DFT results

formula; symmetry; case; theory; highest kinetic energy reached by any atom except the primary knock-on atom after a recoil of 6.91 eV [eV]; highest kinetic energy reached by any atom except the primary knock-on atom after a recoil of 8.29 eV [eV]; highest kinetic energy reached by any atom except the primary knock-on atom after a recoil of 9.95 eV [eV]; highest kinetic energy reached by any atom except the primary knock-on atom after a recoil of 10.9 eV [eV]; highest kinetic energy reached by any atom except the primary knock-on atom after a recoil of 11.9 eV [eV]
GaSb; F-43m; recoiling Ga atom, bonded to 4 Sb, 144-atom cell at 0 K, kicked along [1 1 0.17], 28° from pointing at a bonded neighbour, on a line that passes 0.5 Å from the Ga atom 4.3 Å ahead; r2SCAN molecular dynamics; 2.4; 2.9; 3.4; 3.7; 4.0